DFT results

- Ge₆SiSn₅ (space group P3m1), (0001) in-plane biaxial strain of -2%: MS-B86bl density of states within about 0.4 eV of the Fermi level 0.077 states/eV per atom
- AsIn₈P₃Pb₂ (space group Pm): GGA-PBEsol density of states within about 0.4 eV of the Fermi level 0.324 states/eV per atom, shear modulus (Hill average) 26.93 GPa, Young's modulus (Hill average) 69.01 GPa, Poisson's ratio (Hill average) 0.281, longitudinal speed of sound in a polycrystal 3.488 km/s, transverse speed of sound in a polycrystal 1.924 km/s
- Al₆Hf₁₀N (space group P3̄1m): GGA-PBEsol density of states within about 0.4 eV of the Fermi level 0.790 states/eV per atom
- FePd₄Zn (space group P4/mmm), +1.2% shear deformation between [110] and [001]: GGA-PBEsol (remark: not the ground state) density of states within about 0.4 eV of the Fermi level 0.741 states/eV per atom, largest spin moment on one atom 3.076 μB, energy relative to the unstrained cell 0.639 meV/atom, shear stress 1.214 GPa